According to DFT-r2SCAN, magnesium nitride (space group R-3c) (at 600 kelvin) has a lattice thermal conductivity within one 100 nm grain (a) of 6.0 W/(m K), a lattice thermal conductivity within one 100 nm grain (b) of 6.0 W/(m K) and a lattice thermal conductivity within one 100 nm grain (c) of 6.6 W/(m K). At the r2SCAN+U level, Sc3VO6 (space group R-3) shows a rms displacement at 298 K (Sc, c) of 0.066 Å, a rms displacement at 298 K (Sc, perpendicular to c) of 0.063 Å, a rms displacement at 298 K (V, c) of 0.063 Å, a rms displacement at 298 K (V, perpendicular to c) of 0.058 Å, a rms displacement at 298 K (O, c) of 0.079 Å and a rms displacement at 298 K (O, perpendicular to c) of 0.075 Å.